Formula, Space group, System, Method, Remark, Result, expt.
Sn4CuAu3, C2/m, -, SevenNet-l3i5 (machine-learned potential), -, compression modulus 71 GPa, -
marcasite-type ruthenium diarsenide, Pnnm, "neutral missing Ru atom (v_Ru), 24-atom supercell", PBEsol0, -, calculated HOMO-LUMO gap 0.806 eV, -
ScInGa2N4, Pm, -, r2SCAN, -, calculated energy band gap 1.80 eV, -
Ge3Si3N8, Pm, "neutral missing Ge atom (v_Ge) (site 2 of 3), 42-atom supercell", WC, -, total magnetization of the cell 4 Bohr magnetons; maximum spin magnetic moment on a single atom 1.003 Bohr magnetons, -
AuCu3-type ScIn3, Pm-3m, -, revPBE, doubtful, ⟨v_F⟩ 5.747 10⁵ m/s, -
AgYTe2, P-42_1m, "(100) slab, 6.9 Å thick", HSE06, -, ionization energy 5.83 eV, -
manganese(II) metaphosphate, P-31m, -, LDA+U, -, maximum spin magnetic moment on a single atom 4.628 Bohr magnetons, -
MoW2S3Se3, Cm, -, PBE+D3(BJ), -, E_form -0.77 eV atom⁻¹, -
1T-hafnium disulfide, P-3m1, "two-dimensional crystal, layer number N = 1", rev-vdW-DF2, -, ionization energy 6.59 eV, -
cadmium telluride, I-4m2, "In substitutional on Cd (In_Cd), (001)-oriented, in-plane biaxial strain of +0.75%, 1 of 16 sites doped", PBEsol, -, a 4.628 angstrom; unit-cell edge length c 6.472 angstrom; average nearest-neighbor distance at the 4-coordinate dopant site 2.913 angstrom; per-atom volume change ΔV/V_0 0.993 %, -
hcp silver, P6_3/mmc, "(10-10) slab, 9.9 Å thick", revPBE, -, vacuum work function 4.23 eV, Ag (Fm-3m): work function = 4.6 eV (approximate)
In3As2Sb, P3m1, "(11-20) slab, 6.6 Å thick", HSE06, -, ionization energy 5.18 eV, -
Ag3Zn, P6_3/mmc, -, r2SCAN, -, a 5.710 angstrom; unit-cell edge length c 4.669 angstrom, -
titanium dioxide, P6_222, -, PBEsol, -, average electronic part of the relative permittivity 3.663; long-wavelength refractive index n_∞ averaged over polarisation directions 1.914; linear birefringence (e-ray index minus o-ray index) 0.036, "TiO2 (anatase, I41/amd): refractive index = 2.49 (visible); TiO2 (rutile, P42/mnm): electronic permittivity = 7, size of the birefringence = 0.287 (at 589 nm)"
Sn3Ge, P3m1, "(11-20) surface, 4.5 Å film, hydrogen-capped", LDA, -, ionization energy 5.46 eV, -
Ni2RbCsCl6, P-6m2, -, rVV10+U, -, maximum spin magnetic moment on a single atom 1.648 Bohr magnetons, -
GaAlIn3N2Sb3, Cm, "(010) slab, 4.0 Å thick", PBE, -, average distance from each atom to its closest neighbor 2.192 angstrom; z_max − z_min of the slab's atomic positions 4.493 angstrom; shortest interatomic distance 1.826 angstrom, -
IrCoSi4, P4/mmm, "(101) slab, 12.8 Å thick", PBE, -, average distance from each atom to its closest neighbor 2.307 angstrom; z_max − z_min of the slab's atomic positions 10.90 angstrom; shortest interatomic distance 2.253 angstrom, -
MgZnO2, R-3m, "neutral Li interstitial, under -1.6% of biaxial strain in the (0001) plane ({111} on the underlying cubic axes), 28-atom cell, from the pure elements", LDA, -, ΔE_f 2.76 eV, -
MnCo3PtNi3, P-4m2, -, PBEsol, -, a 3.548 angstrom; unit-cell edge length c 7.119 angstrom; calculated density 11.17 g/cc; average distance from each atom to its closest neighbor 2.487 angstrom; Mn–neighbour distance averaged over the 12 closest atoms 2.490 angstrom, -
Ti2RuAl, P4/mmm, "(110) surface, 8.8 Å film", PBEsol, -, calculated energy band gap 0.00 eV, -
AlGa3As4, P3m1, "neutral antisite Al on the As sublattice (Al_As) (site 4 of 4), 32-atom supercell, elemental reference states", MACE-MPA-0 (machine-learned potential), -, ΔE_f 1.69 eV, -
WSeTe, P-3m1, "sheet, 4 layers", LDA, -, ionization energy 4.33 eV, -
InAlAsP, P3m1, "neutral P interstitial, 36-atom cell", r2SCAN, -, total magnetization of the cell 1.001 Bohr magnetons; maximum spin magnetic moment on a single atom 0.218 Bohr magnetons, -